Computed values

DFT (r2SCAN) gives orthorhombic Pca2_1 HfO2:Zr with Zr on 75% of cation sites and the dopants put into adjacent cation planes in turn, the planes normal to the polar phase's c axis (zero stress, Zr24Hf8O64 supercell, single domain, axis 1 ∥ long axis, axis 3 ∥ P (fluorite reference)) (remark: not checked against measurements) a piezoelectric stress constant e33 of -1.42 C m⁻², a piezoelectric stress constant e31 of -1.90 C m⁻², a piezoelectric stress constant e32 of -1.77 C m⁻², a piezoelectric stress constant e15 of -0.30 C m⁻² and a piezoelectric stress constant e24 of 0.71 C m⁻². RPBE predicts that a single Cu adatom on Co(0001) with Au in a quarter of its top layer (remark: the same calculation in r2SCAN+rVV10 missed its lab check on metal adatoms; the added element's arrangement is assumed) has an E_b of the adatom relative to the free atom (negative = bound) of -2.627 eV. HSE06-D3(BJ)//r²SCAN+rVV10 predicts that the reaction O-H* + HfCp2Cl2 → O-Hf(C5H5)2Cl* + HCl (HfCp2Cl2 = dichlorobis(cyclopentadienyl)hafnium) on a-WO3 with 4.1 OH/nm² (W native oxide model) (slab cell with a surface area of 1.46 nm²) (remark: not checked against measurements; a structure isn't fully relaxed; one patch of a glass that a learned potential made) has a ΔE_rxn (separated reactants → adsorbed products) of -1.06 eV, a reaction energy to the fully separated products, referenced to the separated reactants of -0.49 eV and a gaseous product desorption energy of 0.56 eV. r²SCAN-D4//ωB97X-D3(BJ) gives the gas-phase dissociative electron attachment e⁻ + AlMe(OSiMe3) → AlMe + OSiMe3⁻ (remark: not checked against measurements) a 0 K thermochemical limit for the reaction of 1.58 eV. DFT (r2SCAN) predicts that an ordered alloy with Ga on 1 of 4 In sites in InP (space group F-43m) (neutral In3GaP4 cell of symmetry P-43m, in shear on (111) along [11-2], other stresses relaxed) has an energy increase ΔE relative to the unsheared crystal at 42% shear strain of 245.8 meV/atom and an energy increase ΔE relative to the unsheared crystal at 45.5% shear strain of 273.2 meV/atom. rev-vdW-DF2 predicts that dissociation of adsorbed AlClF into AlF* and Cl* on Al-terminated Al3Ta(110) (remark: this method puts whole depositions too far uphill) has a reaction energy E_rxn, non-interacting separate adsorbates of 0.60 eV. RPBE//rev-vdW-DF2 predicts that the reaction HCOOH* → HCOO* + H* on Ru(10-11) (remark: not checked against measurements) has a reaction energy E_rxn, non-interacting separate adsorbates of -1.32 eV. r²SCAN+rVV10 gives MoCl5 adsorbed on a full inhibitor layer of phenol (bound by phenol → C6H5O* + ½ H2; 2.6 per nm²), less one molecule per cell, on clean (110) facet of Mo (slab cell with a surface area of 1.54 nm²) (remark: not checked against measurements) an adsorption energy for molecular (undissociated) adsorption, negative if favourable of -6.32 eV. rev-vdW-DF2 predicts that adsorbed pyridine on the bare Ta(110) surface (molecular adsorption, coverage 0.81 nm⁻²) has a shortest N-Ta bond length between adsorbate and surface of 2.05 Å. RPBE//rev-vdW-DF2 predicts that the surface step SiH3OC(CF3)(CHC(CF3)(O))* → SiH2OC(CF3)(CHC(CF3)(O))* + H* on the Cu(111) surface (remark: it probably has a faster way to split) has a transition-state energy relative to the gas-phase reactant of 1.55 eV. ωB97M-V//ωB97X-D3(BJ) predicts that the gas-phase ion-pair formation e⁻ + TaF4(OH) → TaF3(OH)⁺ + F⁻ + e⁻ (remark: not checked against measurements) has a 0 K thermochemical limit for the reaction of 9.66 eV. PBEsol on r²SCAN+rVV10 geometries gives a shorted capacitor of tetragonal (P4mm) KNbO3 (001) between Pd(001) electrodes (16 cation planes thick, ending in NbO2 below and KO above, fcc Pd strained to fit the film, abrupt single-domain model, polarized toward the top interface, reached by spontaneous reversal from the opposite polarity) (remark: the same calculation in HSE06 missed its lab check; carriers spilled into the film in r2SCAN+rVV10, so barriers and fields reflect a pinned band edge, not the interface) a Φ_n (P pointing away from the interface) of -0.15 eV, an electron SBH at the interface on the head side of the polarization vector of 0.30 eV, a p-type Schottky barrier with polarisation pointing away from the interface of 1.70 eV and a hole injection barrier at the electrode to which the polarization points of 1.25 eV.